Calculated properties

formula  symmetry  functional  elastic Debye temperature [K]
HfKS2  R-3m  DFT-PBEsol  323.3